Calculated properties

Within PW91, the TiVSi4 (010) surface [Amm2] (film 3.5 angstroms in thickness) (remark: doubtful: it includes the strain energy of another functional's geometry) is found to have a surface energy γ of 1.96 J/m².

the Ir2Pd3 (001) surface [Immm] (film 13.6 angstroms in thickness) was studied in PBEsol, where its density of states N(E) averaged over approximately EF ± 0.2 eV equals 1.500 states/eV per atom.

The (110) surface of ZrTiS2 [P4mm] (9.8 Å film) was studied in LDA, where its density of states N(E) averaged over approximately EF ± 0.2 eV equals 0.750 states/eV per atom.

Within r2SCAN, Cr at the Ti position (Cr_Ti) (site 2 of 2) in HfTi2VO8 [Cmm2] (1 out of 4) is found to have a unit-cell parameter a of 6.431 Å, a cell length b of 6.683 Å, a unit-cell parameter c of 6.079 Å, an average of the 6 shortest interatomic distances from the doping site of 1.981 Å and a lattice volume change on a per-atom basis of 0.865 %.

the MoN (11-20) surface [P63/mmc] (film 5.7 angstroms in thickness) was studied in AM05, where its calculated VBM–CBM gap equals 0.00 eV. Experimentally, bulk MoN (hexagonal, ordered, P63mc) has a band gap of 0 eV (a metal, no gap).

Within PET-OMat-S (machine-learned potential), Fe4CoNi3Al8 [Pm-3m] is found to have a volume per atom of 11.7 A^3/atom.

Neutral antisite Se on the W sublattice (Se_W) in TaWS2Se2 [P3m1] (cell size N_atoms = 24) was studied in PBE+D3(BJ), where its density of states N(E) averaged over approximately EF ± 0.4 eV equals 0.491 states/eV per atom.

the Mg2NiZnSn2 (11-20) surface [R3m] (film 6.5 angstroms in thickness) was studied in PBEsol, where its density of states N(E) averaged over approximately EF ± 0.2 eV equals 0.497 states/eV per atom.